When Br-adsorbed InP(110) (θ = 16.3 Br/nm², initially adsorbate-free surface) (1.47 nm^2 surface supercell) is calculated with r2SCAN+rVV10 (remark: a lower structure may exist; a rebuilt layer, which a real surface needn't reach; from a provisional projection), the average ICOHP of uncleaved indium–phosphorus back bonds before the surface is modified (raised surface In with 3 added Br attached) is -4.64 eV and the mean ICOHP per surviving In–P back bond on the modified surface (lifted surface In bonded to 3 of the added Br atoms) is -3.29 eV.

We ran r2SCAN on r2SCAN+rVV10 geometries on the reaction S-S + CH3OH → S-OCH3 + H-S of one molecule with one S-S bond in a-GeS2 (one 2.06 Å target bond screened for a low TS, attacked S coordinated by 1 S and 1 Ge, leaving S coordinated by 1 S and 1 Ge at 100° to the bond) (remark: barely checked against measurements; a learned potential made the glass; other bonds change too; probably about 0.2 eV too low, to judge by coupled cluster on molecules; the highest of 2 saddles; a higher saddle may lie on the way) and found that its TS energy (relative to the isolated molecule and bare glass) is 2.62 eV and its barrier to reaction from the molecule's energetically most favourable state beside the bond is 2.93 eV.

We ran r2SCAN with HSE06 band edges on an erbium atom occupying an indium lattice site in InAlP$_{2}$ in P$\bar{4}$m2, No. 115 (at the chemical-potential limit giving the lowest formation energy, Δμ(Er) = -3.66 eV, Δμ(In) = -0.76 eV (elemental references)) (remark: the guest's 4f shell is frozen; not checked against measurements) and found that its formation energy (charge 0, Fermi level at VBM) is 1.78 eV and its defect formation enthalpy with the Fermi energy at midgap is 1.78 eV.

When the N primary knock-on atom (PKA) in boron nitride (hexagonal BN structure, atom with 3 B neighbours, 192 atoms at 0 K, lattice from r2SCAN+rVV10, recoil direction [1 -0.55 -0.45 -0.43] (45° from a bond), passing 0.6 Å from the N atom 5.0 Å along the path, one run with a 24.8 eV recoil) is calculated with PBEsol on r2SCAN geometries (remark: not checked against measurements), the maximum potential energy along the trajectory relative to the perfect crystal is 17.06 eV.

We ran RPBE//r2SCAN+rVV10 on the reaction In(OCH3)* + F* + CH3OH(g) → In(OCH3)2* + HF(g) at a top In atom (originally bonded to 3 O and 3 F) on fluorinated bixbyite In2O3(111), with 3.4 F per nm² (1.78 nm² cell) (remark: not checked against measurements) and found that its energy of reaction for ligand uptake is 0.40 eV.

When an O atom (bonded to C and Hf) of intact adsorbed Hf(OiPr)4 on bare Ru(0001) surface (surface coverage 0.63 nm⁻²) is calculated with RPBE ΔSCF on r2SCAN+rVV10 geometries (remark: not checked against measurements), the core-level O 1s binding-energy shift (relative to O bonded to C and Hf in gaseous Hf(OiPr)4, after adding the adsorbate-free surface's work function) is -0.48 eV.

We ran r2SCAN meta-GGA on the recoil ejection of HfS from the surface of rearranged form of bare monoclinic HfO2(001), then modified (O replaced by S: 8.5 per nm²) (kick along the outward normal to the group HfS as a whole with ligands that it shared with its neighbours, which has 2 Hf-O, 3 Hf-S and 1 S-Hf bonds to the surface and whose Hf lies 1.38 Å below the highest atom, 1.06 nm² cell at 0 K) and found that its average Hf-O bond length to the surface before the kick is 2.17 angstrom, its average Hf-S bond length to the surface before the kick is 2.54 angstrom, its pre-kick S-Hf surface-attachment bond length is 2.41 angstrom, its Hf-S bond length within the group before the kick is 2.40 angstrom, its Q_Bader(group) before recoil is 1.25 e and its Bader effective charge of the struck hafnium atom before momentum transfer is 2.27 e.

When the aqueous cleavage of the Si-Si bond of Si(OH)3-SiH2PH2 (a cluster model of phosphorus-doped silicon) by HF2⁻ (3 additional explicit H₂O, etchant at 1 mol L⁻¹, associative reaction path) is calculated with ωB97M-V/SMD//B3LYP-D4 (remark: this method missed its lab check), the electronic energy ΔE of the product complex referenced to the free reactants is -174.9 kJ mol⁻¹.